Simulation summary

Calculations on the reactant complex of the gas-phase reaction Hf(CH3O)3Cp + Si(OH)(NH2)3 → Hf(OSi(NH2)3)(CH3O)2Cp + CH3OH (singlet; second reactant: a molecular model of a silanol on nitride; surface modeled: silicon nitride) with PW6B95-D3(BJ)//ωB97X-D3(BJ) (remark: not checked against measurements) yield a H_rel (298 K, separated reactants as zero) of -52.5 kJ/mol.
Calculations on the pre-reactive complex in the gas-phase reaction of MoOF₄ with Si(OCH₃)(OSiH₃)₃ to give MoO(CH₃O)F₃ and SiF(OSiH₃)₃ (singlet; second reactant: a molecular model of a methoxy group; surface modeled: silica) with ωB97M-V//ωB97X-D3(BJ) (remark: not checked against measurements) yield a H_rel (298 K, separated reactants as zero) of -79.2 kJ/mol.
With ωB97M-V//ωB97X-D3(BJ), we obtain for the reactant complex of the gas-phase reaction Ru(C6H6)(chd) + Si(O)(OSiH3)3 → Ru(cyclo[CH2CHCHCHCHCH])(C6H6) + Si(OH)(OSiH3)3 (doublet; second reactant: a molecular model of a non-bridging oxygen, which is an Si-O radical; surface modeled: silica; chd: 1,3-cyclohexadiene) (remark: not checked against measurements) a H_rel (298 K, separated reactants as zero) of -210.2 kJ/mol.
Calculations on the reactant complex of the gas-phase reaction HfCl4 + SiH3NHSiH3 → Hf(N(SiH3)2)Cl3 + HCl (singlet; second reactant: a molecular model of an imide bridge; surface modeled: silicon nitride) with ωB97M-V//ωB97X-D3(BJ) (remark: not checked against measurements) yield a H_rel (298 K, separated reactants as zero) of -64.2 kJ/mol.
With r2SCAN-D4//ωB97X-D3(BJ), we obtain for an intermediate formed when TiF₄ undergoes gas-phase ligand exchange with AlH(CH₃)₂ to yield TiHF₃ and Al(CH₃)₂F (singlet state, old and new bonds both present) (remark: not checked against measurements) a H_rel (298 K, separated reactants as zero) of -101.9 kJ/mol.
Calculations on the NbHI₄···Al(CH₃)₂I product complex formed by gas-phase ligand exchange between NbI₅ and AlH(CH₃)₂ (multiplicity: singlet) with ωB97M-V//ωB97X-D3(BJ) (remark: not checked against measurements) yield a H_rel (298 K, separated reactants as zero) of -150.8 kJ/mol.
Calculations on the reactant complex of the gas-phase abstraction Ir(EtCp)(cod) + H → Ir(cyclo[CH2CH2CHCHCH2CHCHCH])(EtCp) + H2 (doublet; cod: 1,5-cyclooctadiene) with PBE0-D3(BJ)//ωB97X-D3(BJ) (remark: not checked against measurements) yield a H_rel (298 K, separated reactants as zero) of -0.8 kJ/mol.
With r2SCAN-D4//ωB97X-D3(BJ), we obtain for the RhCl₂I···AlClI₂ product complex formed by gas-phase ligand exchange between RhCl₃ and AlI₃ (multiplicity: singlet) (remark: not checked against measurements; a ground state's spin is unsure) a H_rel (298 K, separated reactants as zero) of -262.0 kJ/mol.
Calculations on the HfClF₃···SiH₂ClF product complex formed by gas-phase ligand exchange between HfF₄ and SiH₂Cl₂ (multiplicity: singlet) with PBE0-D3(BJ)//ωB97X-D3(BJ) (remark: not checked against measurements) yield a H_rel (298 K, separated reactants as zero) of -50.6 kJ/mol.
With ωB97M-V//ωB97X-D3(BJ), we obtain for the reactant complex of the gas-phase reaction SiCl3(CH2CH2CH3) + Si(OCH3)(OSiH3)3 → Si(OSiH3)3(OSiCl2(CH2CH2CH3)) + CH3Cl (singlet; second reactant: a molecular model of a methoxy group; surface modeled: silica) (remark: not checked against measurements) a H_rel (298 K, separated reactants as zero) of -27.1 kJ/mol.
With r2SCAN-D4//ωB97X-D3(BJ), we obtain for an intermediate of the gas-phase ligand exchange Ni(CH2CHCH2)Cp + AlH3 → NiH(CH2CHCH2) + AlH2Cp (singlet state, old and new bonds both present) (remark: not checked against measurements) a H_rel (298 K, separated reactants as zero) of -89.1 kJ/mol.
With ωB97M-V//ωB97X-D3(BJ), we obtain for the reactant complex of the gas-phase reaction CH3CH2SH + Si(O)(OSiH3)3 → CH3CHSH + Si(OH)(OSiH3)3 (doublet; second reactant: a molecular model of a non-bridging oxygen, which is an Si-O radical; surface modeled: silica) (remark: not checked against measurements) a H_rel (298 K, separated reactants as zero) of -67.6 kJ/mol.
With ωB97M-V//ωB97X-D3(BJ), we obtain for the Hf(CH₃)F₃···Al(CH₃)₂F product complex formed by gas-phase ligand exchange between HfF₄ and Al(CH₃)₃ (multiplicity: singlet) (remark: not checked against measurements) a H_rel (298 K, separated reactants as zero) of -139.8 kJ/mol.
Calculations on an intermediate formed when TaCl₅ undergoes gas-phase ligand exchange with AlH(CH₃)₂ to yield TaHCl₄ and Al(CH₃)₂Cl (singlet state, old and new bonds both present) with PW6B95-D3(BJ)//ωB97X-D3(BJ) (remark: not checked against measurements) yield a H_rel (298 K, separated reactants as zero) of -141.1 kJ/mol.
Calculations on the pre-reactive complex in the gas-phase reaction of MoF₆ with (CH₃)₃CNH₂ forming Mo((CH₃)₃CNH)F₅ and HF (multiplicity: singlet) with PBE0-D3(BJ)//ωB97X-D3(BJ) (remark: not checked against measurements) yield a H_rel (298 K, separated reactants as zero) of -59.8 kJ/mol.
With PW6B95-D3(BJ)//ωB97X-D3(BJ), we obtain for the product complex (PC) of SiCl₃(CH₂CH₂CH₃)(g) + Si(O)(OSiH₃)₃(g) → SiCl₃(CH₂CHCH₃)(g) + Si(OH)(OSiH₃)₃(g) (doublet; second reactant: a molecular model of a non-bridging oxygen, which is an Si-O radical; surface modeled: silica) (remark: not checked against measurements) a H_rel (298 K, separated reactants as zero) of -135.0 kJ/mol.